Computed values

crystal & space group & functional & result \\
\hline
Ag$_{2}$BrF$_{2}$ & Immm, No. 71 & r2SCAN & average Bader volume of Ag 18.1 Å³; average Bader volume of Br 32.7 Å³; average Bader volume of F 14.4 Å³ \\
Zr$_{3}$Ge$_{2}$ & P4/mbm, No. 127 & r2SCAN & average Bader volume of Zr 17.1 Å³; average Bader volume of Ge 23.1 Å³ \\
C$_{13}$H$_{11}$N$_{3}$OS & P$\bar{1}$, No. 2 & r²SCAN+rVV10 & average Bader volume of C 10.2 Å³; average Bader volume of H 6.1 Å³; average Bader volume of O 14.5 Å³; average Bader volume of N 12.5 Å³; average Bader volume of S 33.5 Å³ \\
CuIn4AlSe8 & P-42m & r²SCAN+rVV10 & average Bader volume of Cu 15.5 Å³; average Bader volume of In 21.0 Å³; average Bader volume of Al 6.5 Å³; average Bader volume of Se 33.7 Å³ \\
Ba2ZnGa7 & P-4m2 & r2SCAN & average Bader volume of Ba 26.0 Å³; average Bader volume of Zn 19.1 Å³; average Bader volume of Ga 21.5 Å³ \\
HfTi$_{6}$Mn$_{2}$ & C2/m, No. 12 & r2SCAN & average Bader volume of Hf 17.9 Å³; average Bader volume of Ti 14.1 Å³; average Bader volume of Mn 20.5 Å³ \\
Tl$_{3}$LaTe$_{2}$O$_{9}$ & P6$_{3}$/mmc, No. 194 & r2SCAN & average Bader volume of Tl 27.0 Å³; average Bader volume of La 18.2 Å³; average Bader volume of Te 8.8 Å³; average Bader volume of O 14.6 Å³ \\
TiVIr$_{2}$ & P4/mmm, No. 123 & r2SCAN & average Bader volume of Ti 8.7 Å³; average Bader volume of V 9.5 Å³; average Bader volume of Ir 19.6 Å³ \\